| crystal | space group | theory | remark | ΔEf [eV per atom] |
|---|---|---|---|---|
| scandium niobium arsenide (ScNbAs) | P4/nmm | AM05 | doubtful: it includes the strain energy of another functional's geometry | -0.9 |